According to GGA-PBEsol, hexagonal Fe3Sn in P63/mmc, No. 194 has an average surface energy γ_avg of the Wulff particle of 1.535 J/m^2, a Wulff area fraction of the main facet family of 61 %, a flatness of the minimum-surface-energy crystal shape of 1, a Wulff shape elongation of 1.32, an equilibrium morphology sphericity of 0.91 and an energy of formation of a 5 nm nanocrystal of 0.222 eV atom⁻¹.
According to r²SCAN, trigonal V2Mn4Al3 in P-3m1, No. 164 has a minimum swap energy ΔE_swap over pairs of unlike atoms of 0.15 eV.